When N diffusion in fcc Ir along the Σ3 (111) symmetric tilt grain boundary with tilt axis [1-10] is calculated with r²SCAN (remark: this method missed its lab check), the energy of substitutional N relative to the lowest-energy N configuration there is 0.80 eV and the relative energy of interstitial N, referenced to the most stable N state there is 0.00 eV.